Computed values

Task: estimate the r²SCAN result for AlGe2Sb (space group I-42d) (+1.6% biaxial strain in the (001) plane, other dimensions held).
Answer: E(ε) − E(0) 5.541 meV/atom and avg. in-plane stress (+ = tension) 2.027 GPa

Q: What does r²SCAN give for CsIF6 (space group R-3) (biaxially strained by +2% in the (10-10) plane)?
A: The E(ε) − E(0) is 1.324 meV/atom and the avg. in-plane stress (+ = tension) is 0.502 GPa.

Task: estimate the GGA-PBEsol result for Mg2Sn2Se3Te (space group Cm) (-3% biaxial strain in the (100) plane).
Answer: E(ε) − E(0) 10.97 meV/atom and avg. in-plane stress (+ = tension) -2.439 GPa

Task: estimate the r²SCAN result for LaKS2 (space group R-3m) (uniaxial [1-100] strain of +3%).
Answer: E(ε) − E(0) 5.701 meV/atom and axial stress under uniaxial loading (tensile positive) 2.111 GPa

Q: What does GGA-PBEsol give for CdAl4P4Te (space group R3m) (+2% uniaxial strain along [11-20], other dimensions held)?
A: The E(ε) − E(0) is 3.522 meV/atom and the axial stress under uniaxial loading (tensile positive) is 2.462 GPa.

Task: estimate the r2SCAN+SOC result for chalcopyrite AlAgTe2 (uniaxial [110] strain of -1.6%).
Answer: E(ε) − E(0) 1.184 meV/atom and axial stress under uniaxial loading (tensile positive) -0.771 GPa

Task: estimate the r²SCAN result for Zn4HgTe5 (space group R3m) (uniaxial [1-100] strain of +3%).
Answer: E(ε) − E(0) 4.853 meV/atom and axial stress under uniaxial loading (tensile positive) 1.749 GPa

Q: What does GGA-PBEsol give for 2H-CuScO2 (space group P6_3/mmc) (uniaxial [0001] strain of +2%)?
A: The E(ε) − E(0) is 4.802 meV/atom and the axial stress under uniaxial loading (tensile positive) is 6.194 GPa.

Task: estimate the r2SCAN+D3(BJ) result for BrCl (space group Cmcm) (biaxially strained by +0.5% in the (100) plane) (remark: doubtful: it relaxed to a cell whose proportions differ from the given one's by over 8%).
Answer: E(ε) − E(0) 0.136 meV/atom and avg. in-plane stress (+ = tension) 0.152 GPa

Q: What does SevenNet-l3i5 (machine-learned potential) give for Mg2LaZn2 (space group I4/mmm) (-3% biaxial strain in the (110) plane)?
A: The E(ε) − E(0) is 10.19 meV/atom and the avg. in-plane stress (+ = tension) is -2.372 GPa.

Task: estimate the r2SCAN+D3(BJ)+SOC result for cubic HgTe (space group F-43m) (biaxially strained by +1.5% in the (110) plane).
Answer: E(ε) − E(0) 3.224 meV/atom and avg. in-plane stress (+ = tension) 1.008 GPa

Task: estimate the GGA-PBEsol result for SnZn2GeP4 (space group I-4) (shear strain of +3.6% between the [100] and [001] directions).
Answer: E(ε) − E(0) 4.984 meV/atom and τ_shear 2.115 GPa

Q: What does PET-OMAD-S+D3(BJ) (machine-learned potential) give for Mg3STe2 (space group P-3m1) (+2% biaxial strain in (10-10), no Poisson relaxation)?
A: The E(ε) − E(0) is 7.414 meV/atom and the avg. in-plane stress (+ = tension) is 2.612 GPa.

Q: What does PET-OMAD-S+D3(BJ) (machine-learned potential) give for As4S3O (space group P1) (+1.5% biaxial strain in the (001) plane)?
A: The E(ε) − E(0) is 2.439 meV/atom and the avg. in-plane stress (+ = tension) is 1.291 GPa.

Q: What does PET-OMAD-S (machine-learned potential) give for Ga2AlMo3Sb3 (space group Fmm2) (-2.4% biaxial strain in (100), no Poisson relaxation)?
A: The E(ε) − E(0) is 25.45 meV/atom and the avg. in-plane stress (+ = tension) is -10.89 GPa.

Task: estimate the PET-OMAD-S (machine-learned potential) result for Cd2I3Cl3 (space group C2) (biaxially strained by +1% in the (001) plane).
Answer: E(ε) − E(0) 0.172 meV/atom and avg. in-plane stress (+ = tension) 0.062 GPa

Task: estimate the PET-OMAD-S (machine-learned potential) result for W2ZrTa3 (space group P4/mmm) (uniaxial [001] strain of +1%).
Answer: E(ε) − E(0) 0.896 meV/atom and axial stress under uniaxial loading (tensile positive) 1.655 GPa

Task: estimate the LDA result for GaAuYMg (space group F-43m) (uniaxial [110] strain of +2%).
Answer: E(ε) − E(0) 2.298 meV/atom and axial stress under uniaxial loading (tensile positive) 1.820 GPa

Q: What does r2SCAN+SOC give for Pb4Cd2Se5Te (space group P-3m1) (+1.5% biaxial strain in the (0001) plane)?
A: The E(ε) − E(0) is 3.082 meV/atom and the avg. in-plane stress (+ = tension) is 1.160 GPa.

Task: estimate the MACE-MPA-0+D3(BJ) (machine-learned potential) result for PbCd3Se3Te (space group Pmm2) (+1.5% biaxial strain in the (010) plane).
Answer: E(ε) − E(0) 1.730 meV/atom and avg. in-plane stress (+ = tension) 0.573 GPa

Q: What does GGA-PBEsol give for Mg4TeSe3 (space group Pm-3m) (biaxially strained by +2% in the (111) plane)?
A: The E(ε) − E(0) is 6.352 meV/atom and the avg. in-plane stress (+ = tension) is 2.317 GPa.

Q: What does rVV10 give for Mo3SSe4Te (space group Cm) (-3.6% biaxial strain in (100), no Poisson relaxation) (remark: doubtful: two programs disagree under rVV10)?
A: The E(ε) − E(0) is 29.20 meV/atom.

Q: What does WC give for Al3YO6 (space group R3) (uniaxial [0001] strain of +0.75%)?
A: The E(ε) − E(0) is 0.458 meV/atom and the axial stress under uniaxial loading (tensile positive) is 2.012 GPa.

Q: What does rev-vdW-DF2 give for SnHfS4 (space group P-3m1) (biaxially strained by +1% in the (0001) plane)?
A: The E(ε) − E(0) is 2.106 meV/atom and the avg. in-plane stress (+ = tension) is 1.492 GPa.